the reactant complex of the gas-phase protolysis MoCl4 + CH3CH2OH → Mo(CH3CH2O)Cl3 + HCl (triplet) was studied in ωB97X-D3(BJ), where its length of the Mo–Cl bond that is cleaved in the reaction equals 2.26 Å, its Mo-Cl Mayer bond order (bond broken by the reaction) equals 1.02, its length of the H–O bond that is cleaved in the reaction equals 0.97 Å, its H-O Mayer bond order (bond broken by the reaction) equals 0.94, its Mo-O bond distance (bond that forms during the reaction) equals 2.24 Å and its bond order (Mayer) of the Mo–O bond formed on going from reactants to products equals 0.27.